Simulation summary

Q: What does revPBE give for In2AsSb in P-4m2?
A: The formation energy per atom is -0.19 eV atom⁻¹.

Q: What does LAK give for CaMoO3 in #221 (at 20 GPa)?
A: The calculated E_gap is 0.00 eV.

Task: estimate the GGA-PBEsol result for ScGaAl2O6 in #146 (uniaxially strained by +1.5% along [0001], zero transverse strain).
Answer: mean nearest-neighbor separation 1.907 angstrom, shortest center-to-vertex distance in the Ga coordination polyhedron 1.955 angstrom and maximum first-shell bond length around gallium 2.081 angstrom

Q: What does GGA-PBEsol give for KMoS2 in P-1 (-1% uniaxial strain along [100])?
A: The atomic volume is 18.9 Å3/atom.